Task: estimate the r2SCAN+rVV10 result for Rb3Y3NpTe8 (space group R-3m).
Answer: effective mass of electrons 3.60 mₑ

Q: What does r²SCAN give for tetragonal TiTaAl6 (space group P4/mmm)?
A: The minimum Al–Al interatomic distance is 2.70 angstrom, the distance between the nearest tantalum and aluminum atoms is 2.70 angstrom and the distance between the nearest titanium and aluminum atoms is 2.70 angstrom.

Q: What does r2SCAN+rVV10 give for rhombohedral Rb4LaNp3S8 (space group R-3m)?
A: The mean atomic volume is 29.1 A^3/atom.

Q: What does r2SCAN+rVV10 give for tetragonal RuBi4I2 (space group I4/m)?
A: The I NQCC (absolute value) is 550 MHz and the highest NQR transition frequency for I is 156 MHz.